Calculated properties

| Compound | Symmetry | Functional | Result |
|---|---|---|---|
| FeCa$_2$F$_6$ | P-3m1 | PBEsol+U+V (U and V by linear response) | highest PBEsol+U+V on-site magnetic moment 3.53 μB |
| OsLi$_3$O$_4$ | P2$_1$/c | a test of r2SCAN's magnetic order (no splitting calculated) | average altermagnetic splitting ⟨ΔE⟩ from HSE06 0.000 eV |
| Cu$_2$RbS$_2$ | I4/m | DFT-r2SCAN | volume 21.7 Å³ per atom |
| Mn$_2$F$_5$ | C2/c | r2SCAN+rVV10 | maximum atomic magnetic moment μ$_{max}$ 3.95 μB; magnetization 0.00 T; FM stabilisation energy against the most favourable competing order -8 meV per magnetic atom |